When V_O at the 180° (010) DW in polar o-phase Hf₀.₅Zr₀.₅O₂ (Pca2_1) (with the tetragonal pattern reversed and the polar layers in register, which is locally Pbca, cations ordered in planes that alternate along c, at +1% biaxial strain across the polar axis, charge +2, defect at (0.25, 0.75, 0.25) of the non-polar parent's cell, 3-fold O site, one defect per 53 Å² of wall) is calculated with r2SCAN+rVV10 (remark: not checked against measurements; uncorrected for its images' field, which can attract the wall), the defect binding energy at the domain wall, where positive values favour binding is -0.001 eV and the absolute difference in defect energy between the two domains is 0.000 eV.

We ran LDA on r2SCAN+rVV10 geometries on S_N at the 180° (112̄0) domain wall in wurtzite AlN (one defect of charge +1 per 107 Å² of armchair inversion boundary) (remark: not checked against measurements; uncorrected for its images' field, which can attract the wall) and found that its defect binding energy at the domain wall, where positive values favour binding is 0.037 eV and its absolute difference in defect energy between the two domains is 0.000 eV.

We ran HSE06 on r2SCAN+rVV10 geometries on Al substituting for Hf at the 180° domain wall on (100) in ferroelectric orthorhombic (Pca2_1) Hf₀.₅Zr₀.₅O₂ (cation-ordered (planes alternating along c), tetragonal pattern and polar-layer alignment preserved, q = -1 defect at (0, 0, 0) referred to the nonpolar parent cell, 51 Å² of boundary per defect) (remark: not checked against measurements; the two domains differ here, though by symmetry they shouldn't; the fixed cell favours places midway through a step; uncorrected for its images' field, which can attract the wall) and found that its defect binding energy at the domain wall, where positive values favour binding is -0.027 eV.

When Si in place of Al at the 180° domain wall on (21-30) in wurtzite AlN (an IDB* with a kink every 2½ cells, whose step moves those kinks, charge +1, one defect per 123 Å² of wall) is calculated with r2SCAN on r2SCAN+rVV10 geometries (remark: not checked against measurements; uncorrected for its images' field, which can attract the wall), the defect binding energy at the domain wall, where positive values favour binding is 0.097 eV and the absolute difference in defect energy between the two domains is 0.000 eV.

We ran r2SCAN on r2SCAN+rVV10 geometries on a missing N atom at the 180° domain boundary on (213̄0) in wurtzite-phase AlN (IDB* wall with one kink per 2.5 unit cells, moving by kink propagation, q = +3, wall area per defect 123 Å²) (remark: not checked against measurements; uncorrected for its images' field, which can attract the wall) and found that its defect binding energy at the domain wall, where positive values favour binding is 0.500 eV and its absolute difference in defect energy between the two domains is 0.000 eV.

We ran LDA on r2SCAN+rVV10 geometries on V_O at the 180° (010) DW in polar o-phase HfO₂ (Pca2_1) (Pbca-like wall, tetragonal distortion reversed, polar layers in registry, charge state +2, defect at (0.25, 0.75, 0.25) in the nonpolar parent cell, 3-fold coordinated O site, one defect per 106 Å² of wall area) (remark: not checked against measurements; uncorrected for its images' field, which can attract the wall) and found that its defect binding energy at the domain wall, where positive values favour binding is -0.002 eV and its absolute difference in defect energy between the two domains is 0.000 eV.

We ran HSE06 on r2SCAN+rVV10 geometries on a (100) 180° domain wall decorated with an oxygen vacancy in tetragonal PbTiO₃ (strained to match SrTiO₃ in a and b, defect carrying charge +2 at (0.5, 0, 0.5) in units of the non-polar parent's lattice vectors, sheet density of one defect per 65 Å² of wall) (remark: not checked against measurements; uncorrected for its images' field, which can attract the wall) and found that its defect binding energy at the domain wall, where positive values favour binding is 0.237 eV and its absolute difference in defect energy between the two domains is 0.002 eV.

When Sc substituting for Al paired with an N vacancy at the 180° domain wall on (101̄0) in wurtzite AlN (m-plane IDB*, defect in the +1 charge state at (0.333, 0.667, 0) + (0.333, 0.667, -0.5), nonpolar parent setting, areal density 1/(93 Å²)) is calculated with LDA on r2SCAN+rVV10 geometries (remark: not checked against measurements; uncorrected for its images' field, which can attract the wall), the defect binding energy at the domain wall, where positive values favour binding is 0.281 eV and the absolute difference in defect energy between the two domains is 0.195 eV.

We ran r2SCAN+rVV10 on La in place of Hf paired with a vacancy of O at the head-to-tail 90° domain wall on (011) in polar orthorhombic (Pca21) HfO2 (a twin that exchanges b and c, by the operation (a,c,b), charge +1, defect at (0.5, 0, 0.5) and (0.25, -0.25, 0.75) of the non-polar parent's cell, 3-fold O site, one defect per 74 Å² of wall) (remark: not checked against measurements; the periodic cell distorts the wall's potential step; the wall slides freely from some places; uncorrected for its images' field, which can attract the wall) and found that its defect binding energy at the domain wall, where positive values favour binding is 0.896 eV.

When Ta in place of Hf at the 180° domain wall on (100) in polar orthorhombic (Pca21) HfO2 (with the tetragonal pattern kept and the polar layers in register, charge +1, defect at (0, 0, 0) of the non-polar parent's cell, one defect per 51 Å² of wall) is calculated with r2SCAN on r2SCAN+rVV10 geometries (remark: not checked against measurements; the fixed cell favours places midway through a step; uncorrected for its images' field, which can attract the wall), the defect binding energy at the domain wall, where positive values favour binding is 0.066 eV.

We ran r2SCAN+rVV10 on Sr substituting for Hf at the 180° domain wall on (100) in ferroelectric orthorhombic (Pca2_1) HfO₂ (DW type: tetragonal pattern conserved with no polar-layer offset, charge: -2, defect position in nonpolar parent cell: (0, 0, 0), DW area per defect: 51 Å²) (remark: not checked against measurements; the fixed cell favours places midway through a step; uncorrected for its images' field, which can attract the wall) and found that its defect binding energy at the domain wall, where positive values favour binding is 0.182 eV.

When O_N at the 180° (213̄0) domain wall in wurtzite AlN (IDB* inversion boundary, one kink per 2½ unit cells, kink-migration step, biaxial strain of +2% ⊥ P, defect charge q = +1, one defect per 82 Å² of boundary) is calculated with r2SCAN+rVV10 (remark: not checked against measurements; uncorrected for its images' field, which can attract the wall), the defect binding energy at the domain wall, where positive values favour binding is 0.121 eV and the absolute difference in defect energy between the two domains is 0.000 eV.

When yttrium on the hafnium sublattice at the 90-degree head-to-tail (011) domain wall in Pca21-phase HfO₂ (twin variants related by b↔c under (a,c,b), charge q = -1, defect site (0, 0, 0) referred to the nonpolar parent cell, one defect for every 74 Å² of wall) is calculated with PBEsol on r2SCAN+rVV10 geometries (remark: not checked against measurements; the periodic cell distorts the wall's potential step; uncorrected for its images' field, which can attract the wall), the defect binding energy at the domain wall, where positive values favour binding is 0.028 eV and the absolute difference in defect energy between the two domains is 0.001 eV.

When Y in place of Al at the 180° domain wall on (11-20) in wurtzite AlN (the armchair inversion boundary, charge 0, one defect per 107 Å² of wall) is calculated with PBEsol on r2SCAN+rVV10 geometries (remark: not checked against measurements), the defect binding energy at the domain wall, where positive values favour binding is 0.039 eV and the absolute difference in defect energy between the two domains is 0.000 eV.

When Ga_Zn at the 180° (101̄0) domain wall in wurtzite ZnO (IDB* (zigzag) domain wall, total defect charge q = +1, one per 101 Å² of wall area) is calculated with PBEsol on r2SCAN+rVV10 geometries (remark: not checked against measurements; uncorrected for its images' field, which can attract the wall), the defect binding energy at the domain wall, where positive values favour binding is 0.086 eV and the absolute difference in defect energy between the two domains is 0.001 eV.

When Y_Ga at the 180° (101̄0) domain wall in wurtzite GaN (IDB* (zigzag) domain wall, total defect charge q = 0, one per 99 Å² of wall area) is calculated with PBEsol on r2SCAN+rVV10 geometries (remark: not checked against measurements), the defect binding energy at the domain wall, where positive values favour binding is 0.145 eV and the absolute difference in defect energy between the two domains is 0.000 eV.

We ran r2SCAN on r2SCAN+rVV10 geometries on Si_Zn at the 180° (213̄0) domain wall in wurtzite ZnO (IDB* wall with one kink per 2.5 unit cells, moving by kink propagation, q = +2, wall area per defect 89 Å²) (remark: not checked against measurements; uncorrected for its images' field, which can attract the wall) and found that its defect binding energy at the domain wall, where positive values favour binding is 0.187 eV and its absolute difference in defect energy between the two domains is 0.000 eV.

When a proton bound to O at the 180° domain wall on (100) in tetragonal PbTiO3 (strained to match SrTiO₃ in a and b, defect carrying charge +1 at (0, 0.5, 0.5) in units of the non-polar parent's lattice vectors, sheet density of one defect per 65 Å² of wall) is calculated with LDA on r2SCAN+rVV10 geometries (remark: not checked against measurements; uncorrected for its images' field, which can attract the wall), the defect binding energy at the domain wall, where positive values favour binding is 0.172 eV and the absolute difference in defect energy between the two domains is 0.030 eV.

When V_O at the 180° (100) DW in polar o-phase ZrO₂ (Pca2_1) (with the tetragonal pattern reversed and the polar layers in register, charge 0, defect at (0.25, 0.75, 0.25) of the non-polar parent's cell, 3-fold O site, one defect per 51 Å² of wall) is calculated with r2SCAN on r2SCAN+rVV10 geometries (remark: not checked against measurements; the wall slides freely from some places), the defect binding energy at the domain wall, where positive values favour binding is 0.350 eV.

When Ce substituting for Hf at the 180° domain wall on (010) in ferroelectric orthorhombic (Pca2_1) HfO₂ (DW type: tetragonal pattern conserved with no polar-layer offset, charge: 0, defect position in nonpolar parent cell: (0, 0, 0), DW area per defect: 53 Å²) is calculated with HSE06 on r2SCAN+rVV10 geometries (remark: not checked against measurements), the defect binding energy at the domain wall, where positive values favour binding is 0.227 eV and the absolute difference in defect energy between the two domains is 0.001 eV.

We ran r2SCAN on r2SCAN+rVV10 geometries on a complex of B-for-Al and Sc-for-Al substitutions at a (101̄0)-plane 180° domain wall in the wurtzite phase of AlN (m-plane IDB*, defect in the 0 charge state at (0.333, 0.667, 0) + (-0.667, -0.333, 0), nonpolar parent setting, areal density 1/(93 Å²)) (remark: not checked against measurements) and found that its defect binding energy at the domain wall, where positive values favour binding is 0.196 eV and its absolute difference in defect energy between the two domains is 0.000 eV.

When C_N at the 180° (213̄0) domain wall in wurtzite AlN (IDB* inversion boundary, one kink per 2½ unit cells, kink-migration step, biaxial strain of -2% ⊥ P, defect charge q = -1, one defect per 81 Å² of boundary) is calculated with LDA on r2SCAN+rVV10 geometries (remark: not checked against measurements; uncorrected for its images' field, which can attract the wall), the defect binding energy at the domain wall, where positive values favour binding is 0.010 eV and the absolute difference in defect energy between the two domains is 0.000 eV.

We ran HSE06 on r2SCAN+rVV10 geometries on zirconium on the hafnium sublattice at the 90-degree head-to-tail (011) domain wall in Pca21-phase HfO₂ (twin variants related by b↔c under (a,c,b), charge q = 0, defect site (0, 0, 0) referred to the nonpolar parent cell, one defect for every 74 Å² of wall) (remark: not checked against measurements) and found that its defect binding energy at the domain wall, where positive values favour binding is -0.001 eV and its absolute difference in defect energy between the two domains is 0.002 eV.

When a (Sc_Ga)₂ complex at the 180° domain wall lying in the (213̄0) plane of wurtzite GaN (IDB*-type boundary kinked every 2½ cells, advancing by displacement of its kinks, defect in the 0 charge state occupying (0.333, 0.667, 0) and (-0.333, 0.333, -0.5) of the non-polar parent structure's cell, 87 Å² of wall per defect) is calculated with r2SCAN on r2SCAN+rVV10 geometries (remark: not checked against measurements), the defect binding energy at the domain wall, where positive values favour binding is 0.212 eV and the absolute difference in defect energy between the two domains is 0.000 eV.